Simulation summary

r2SCAN+rVV10 run on Si27C18O45H54 model of porous organosilicate glass (SiCOH) with two methyls for every three silicon atoms, one CH4 molecule, at one cell's bottleneck, centred 2.39 Å from the nearest atom of the undisturbed glass, closest contact H to O 2.29 Å (remark: not checked against measurements; the glass is a bond-switching model; a lower path may be missing; the top is approximate, as no saddle converged) finished: permeation activation energy EP (maximum along the most favorable pathway through the glass, measured from the free gas) = -0.14 eV, overall diffusion barrier along the optimal minimum-energy path (MEP) through the glass, referenced to the lowest-energy site = 0.11 eV, ZPE correction to the permeation barrier = 0.04 eV
rev-vdW-DF2 on r2SCAN+rVV10 geometries run on sp²-bonded a-BN, one HF molecule, at one cell's bottleneck, in a ring of 9 B and 9 N atoms, centred 2.15 Å from the nearest atom of the undisturbed glass, closest contact H to N 1.45 Å (remark: not checked against measurements; the glass is a bond-switching model; for the intact gas, which may also react with the glass) finished: permeation activation energy EP (maximum along the most favorable pathway through the glass, measured from the free gas) = 0.17 eV, overall diffusion barrier along the optimal minimum-energy path (MEP) through the glass, referenced to the lowest-energy site = 0.73 eV
r2SCAN on r2SCAN+rVV10 geometries run on amorphous carbon-doped silicon oxide (SiCOH) with a methyl/Si molar ratio of one third (represented by Si30C10O55H30), one Kr atom, at one cell's bottleneck, centred 1.23 Å from the nearest atom of the undisturbed glass, closest contact Kr to H 2.73 Å (remark: not checked against measurements; the glass is a bond-switching model) finished: permeation activation energy EP (maximum along the most favorable pathway through the glass, measured from the free gas) = 0.98 eV, overall diffusion barrier along the optimal minimum-energy path (MEP) through the glass, referenced to the lowest-energy site = 1.07 eV
r2SCAN on r2SCAN+rVV10 geometries run on a-SiO_x with x = 1.75 (simulation cell: Si40O70), one H2 molecule, at one cell's bottleneck, in a ring of 8 Si and 7 O atoms, centred 2.19 Å from the nearest atom of the undisturbed glass, closest contact H to O 2.22 Å (remark: not checked against measurements; the glass is a bond-switching model) finished: permeation activation energy EP (maximum along the most favorable pathway through the glass, measured from the free gas) = 0.48 eV, overall diffusion barrier along the optimal minimum-energy path (MEP) through the glass, referenced to the lowest-energy site = 0.53 eV
rev-vdW-DF2 on r2SCAN+rVV10 geometries run on FSG (SiOF) with 7 at.% F (modeled as Si36F8O68), one NH3 molecule, at one cell's bottleneck, centred 2.26 Å from the nearest atom of the undisturbed glass, closest contact H to O 2.19 Å (remark: not checked against measurements; the glass is a bond-switching model; a lower path may be missing) finished: permeation activation energy EP (maximum along the most favorable pathway through the glass, measured from the free gas) = 0.27 eV, overall diffusion barrier along the optimal minimum-energy path (MEP) through the glass, referenced to the lowest-energy site = 0.77 eV
r2SCAN+rVV10 run on densified amorphous SiO2, one He atom, at one cell's bottleneck, in a ring of 6 Si and 6 O atoms, centred 1.85 Å from the nearest atom of the undisturbed glass, closest contact He to O 2.13 Å (remark: not checked against measurements; the glass is a bond-switching model) finished: permeation activation energy EP (maximum along the most favorable pathway through the glass, measured from the free gas) = 0.69 eV, overall diffusion barrier along the optimal minimum-energy path (MEP) through the glass, referenced to the lowest-energy site = 0.69 eV, ZPE correction to the permeation barrier = 0.07 eV
PBE0-D3(BJ) on r2SCAN+rVV10 geometries run on a-C:H (36 at.% H, C96H54), one N2 molecule, at one cell's bottleneck, centred 1.81 Å from the nearest atom of the undisturbed glass, closest contact N to H 1.89 Å (remark: not checked against measurements; the glass is a bond-switching model; for the intact gas, which may also react with the glass) finished: permeation activation energy EP (maximum along the most favorable pathway through the glass, measured from the free gas) = 1.19 eV, overall diffusion barrier along the optimal minimum-energy path (MEP) through the glass, referenced to the lowest-energy site = 1.45 eV
r2SCAN on r2SCAN+rVV10 geometries run on P-doped amorphous SiO2 (PSG) with eight Si atoms for every P atom (simulation cell Si32P4O74), one Ne atom, at one cell's bottleneck, in a ring of 10 Si, 1 P and 11 O atoms, centred 2.21 Å from the nearest atom of the undisturbed glass, closest contact Ne to O 2.41 Å (remark: not checked against measurements; the glass is a bond-switching model) finished: permeation activation energy EP (maximum along the most favorable pathway through the glass, measured from the free gas) = 0.38 eV, overall diffusion barrier along the optimal minimum-energy path (MEP) through the glass, referenced to the lowest-energy site = 0.44 eV
PBE0-D3(BJ) on r2SCAN+rVV10 geometries run on hydrogenated a-SiCN containing 39 atom % H (Si36N22C28H54 supercell), one Kr atom, at one cell's bottleneck, centred 1.34 Å from the nearest atom of the undisturbed glass, closest contact Kr to H 2.40 Å (remark: not checked against measurements; the glass is a bond-switching model) finished: permeation activation energy EP (maximum along the most favorable pathway through the glass, measured from the free gas) = 2.14 eV, overall diffusion barrier along the optimal minimum-energy path (MEP) through the glass, referenced to the lowest-energy site = 2.48 eV
r2SCAN on r2SCAN+rVV10 geometries run on glassy Si4O5N2, one triplet O2 molecule, at one cell's bottleneck, in a ring of 8 Si, 3 N and 5 O atoms, centred 1.96 Å from the nearest atom of the undisturbed glass, closest contact O to O 2.42 Å (remark: not checked against measurements; a learned potential made the glass; the search can miss sites where the gas takes an electron or reacts) finished: permeation activation energy EP (maximum along the most favorable pathway through the glass, measured from the free gas) = 1.03 eV, overall diffusion barrier along the optimal minimum-energy path (MEP) through the glass, referenced to the lowest-energy site = 0.99 eV
r2SCAN+rVV10 run on amorphous TiO2, one H2 molecule, at one cell's bottleneck, in a ring of 4 Ti and 4 O atoms, centred 1.83 Å from the nearest atom of the undisturbed glass, closest contact H to O 1.91 Å (remark: not checked against measurements; a learned potential made the glass; for the intact gas, which may also react with the glass) finished: permeation activation energy EP (maximum along the most favorable pathway through the glass, measured from the free gas) = 1.42 eV, overall diffusion barrier along the optimal minimum-energy path (MEP) through the glass, referenced to the lowest-energy site = 1.30 eV, ZPE correction to the permeation barrier = 0.21 eV
PBE0-D3(BJ) on r2SCAN+rVV10 geometries run on glassy AlN, one Kr atom, at one cell's bottleneck, centred 0.98 Å from the nearest atom of the undisturbed glass, closest contact Kr to Al 2.46 Å (remark: not checked against measurements; a learned potential made the glass; bonds of the glass change; a lower path may be missing) finished: permeation activation energy EP (maximum along the most favorable pathway through the glass, measured from the free gas) = 8.70 eV, overall diffusion barrier along the optimal minimum-energy path (MEP) through the glass, referenced to the lowest-energy site = 5.49 eV
rev-vdW-DF2 on r2SCAN+rVV10 geometries run on a-SiOCN (11 at.% H, Si40O40N18C10H14 supercell), one Cl2 molecule, at one cell's bottleneck, in a ring of 8 Si, 1 C, 2 N and 5 O atoms, centred 2.14 Å from the nearest atom of the undisturbed glass, closest contact Cl to H 2.41 Å (remark: not checked against measurements; the glass is a bond-switching model; for the intact gas, which may also react with the glass) finished: permeation activation energy EP (maximum along the most favorable pathway through the glass, measured from the free gas) = 0.63 eV, overall diffusion barrier along the optimal minimum-energy path (MEP) through the glass, referenced to the lowest-energy site = 1.03 eV
rev-vdW-DF2 on r2SCAN+rVV10 geometries run on Si32C16O48H32 model of organosilicate glass (SiCOH) in which one bridge in four is CH2, one HCl molecule, at one cell's bottleneck, centred 1.45 Å from the nearest atom of the undisturbed glass, closest contact H to O 1.93 Å (remark: not checked against measurements; the glass is a bond-switching model; what the saddle joins is unconfirmed; a lower path may be missing; the top is approximate, as no saddle converged) finished: permeation activation energy EP (maximum along the most favorable pathway through the glass, measured from the free gas) = 0.56 eV, overall diffusion barrier along the optimal minimum-energy path (MEP) through the glass, referenced to the lowest-energy site = 1.10 eV
rev-vdW-DF2 on r2SCAN+rVV10 geometries run on hydrogenated amorphous silicon nitride (SiN:H) with 20% H (modelled as Si44N62H26), one NO molecule (remark: not checked against measurements; the glass is a bond-switching model; the search can miss sites where the gas takes an electron or reacts; for the intact gas, which may also react with the glass; in some cells the gas is partly an ion, which semilocal DFT favours, or the gas reacts beyond the saddle, or some of the gas's spin passes to the glass) finished: activation energy for permeation, from the gas phase to the top of the easiest path through the glass (median of 5 cells) = 1.79 eV
PBE0-D3(BJ) on r2SCAN+rVV10 geometries run on hydrogenated amorphous silicon, with 10% H (modelled as H12Si108), one CO2 molecule (remark: not checked against measurements; a learned potential made the glass; for the intact gas, which may also react with the glass; may be too low, as a cell with no path isn't counted) finished: barrier to permeation (highest point of the easiest path through the glass, relative to the free gas, median from one cell) = 1.35 eV, barrier to diffusion (highest point of the easiest path through the glass, relative to the lowest site, median from one cell) = 1.29 eV